Calculated properties

Calculations on the gas-phase dissociative ionization e⁻ + InCl2(NH2) → InCl(NH2) + Cl⁺ + 2 e⁻ with B2GP-PLYP-D3(BJ)//ωB97X-D3(BJ) (remark: not checked against measurements) yield a thermochemical threshold at 0 K of 16.67 eV.
Calculations on the gas-phase ion-pair formation e⁻ + Sc(SiMe3)Cl2 → ScCl2⁻ + SiMe3⁺ + e⁻ with B2GP-PLYP-D3(BJ)//ωB97X-D3(BJ) (remark: not checked against measurements) yield a thermochemical threshold at 0 K of 6.98 eV.
Calculations on the gas-phase dissociative ionization e⁻ + AlMeF2 → AlF2 + CH3⁺ + 2 e⁻ with r2SCAN-D4//ωB97X-D3(BJ) (remark: not checked against measurements) yield a thermochemical threshold at 0 K of 13.50 eV.
Calculations on the gas-phase dissociative electron attachment e⁻ + SiCpH3 → SiCpH2⁻ (rearranged) + H with PBE0-D3(BJ)//ωB97X-D3(BJ) (remark: not checked against measurements) yield a thermochemical threshold at 0 K of 2.18 eV.
With r2SCAN-D4//ωB97X-D3(BJ), we obtain for the dissociation of an isolated TaHCl2 molecule into TaHCl and Cl⁻ upon capture of a free electron (remark: not checked against measurements; a ground state's spin is unsure) a thermochemical threshold at 0 K of 1.76 eV.
With ωB97M-V//ωB97X-D3(BJ), we obtain for the gas-phase dissociative electron attachment e⁻ + AlMe3(NMe3) → AlMe2(NMe3)⁻ + CH3 (remark: not checked against measurements) a thermochemical threshold at 0 K of 3.62 eV.
Calculations on the gas-phase dissociative ionization e⁻ + MgCp(SMe) → MgCp + SMe⁺ + 2 e⁻ with B2GP-PLYP-D3(BJ)//ωB97X-D3(BJ) (remark: not checked against measurements) yield a thermochemical threshold at 0 K of 12.36 eV.
With ωB97M-V//ωB97X-D3(BJ), we obtain for the gas-phase ion-pair formation e⁻ + ZrF4(NH3) → ZrF4⁻ + NH3⁺ + e⁻ (remark: not checked against measurements) a thermochemical threshold at 0 K of 10.52 eV.
Calculations on the gas-phase dissociative ionization e⁻ + PEt → P⁺ + C2H5 + 2 e⁻ with B2GP-PLYP-D3(BJ)//ωB97X-D3(BJ) (remark: not checked against measurements) yield a thermochemical threshold at 0 K of 12.88 eV.
With ωB97M-V//ωB97X-D3(BJ), we obtain for the gas-phase dissociative electron attachment e⁻ + ZnEt(NMe2) → Zn(NMe2)⁻ + C2H5 (remark: not checked against measurements) a thermochemical threshold at 0 K of 1.56 eV.
With ωB97M-V//ωB97X-D3(BJ), we obtain for the gas-phase ion-pair formation e⁻ + Et2S → CH3CH2SCH2CH2⁺ (rearranged) + H⁻ + e⁻ (parent molecule: diethyl sulfide) (remark: not checked against measurements) a thermochemical threshold at 0 K of 9.55 eV.
With B2GP-PLYP-D3(BJ)//ωB97X-D3(BJ), we obtain for the gas-phase dissociative ionization e⁻ + ZrF2(NMe2)2 → ZrF2(NMe2)⁺ + NMe2 + 2 e⁻ (remark: not checked against measurements) a thermochemical threshold at 0 K of 10.49 eV.
With CCSD(T)//ωB97X-D3(BJ), we obtain for the gas-phase dissociative ionization e⁻ + BMe2(NH2) → BMe2⁺ + NH2 + 2 e⁻ (remark: not checked against measurements) a thermochemical threshold at 0 K of 11.88 eV.
Calculations on ion-pair production in the gas phase (e + CrOF3 → CrF3⁺ + O⁻ + e) with PBE0-D3(BJ)//ωB97X-D3(BJ) (remark: not checked against measurements) yield a thermochemical threshold at 0 K of 13.53 eV.
Calculations on the gas-phase ion-pair formation e⁻ + Sb(OEt)3 → Sb(OEt)2⁻ + OEt⁺ (rearranged) + e⁻ with PBE0-D3(BJ)//ωB97X-D3(BJ) (remark: not checked against measurements) yield a thermochemical threshold at 0 K of 8.26 eV.
With ωB97M-V//ωB97X-D3(BJ), we obtain for the gas-phase reaction e + InCl2(PH3) → InCl(PH3) + Cl⁺ + 2e (remark: not checked against measurements) a thermochemical threshold at 0 K of 15.12 eV.